Calculated properties

| Compound | Symmetry | Functional | Result |
|---|---|---|---|
| cesium sodium rhodium chloride (CsNa₂RhCl₆) | R3̄ | PBEsol | elastic stiffness coefficient c33 20.53 GPa; elastic stiffness coefficient c44 4.62 GPa; ν (Hill average) 0.296; polycrystalline P-wave velocity 2.925 km s⁻¹; polycrystalline transverse sound velocity 1.575 km s⁻¹; θ_D from elastic constants 168.1 K |
| Ge3 Mg4 Mn4 Si1 | I4mm | r2SCAN | magnetic moment per atom 1.15 μB per atom |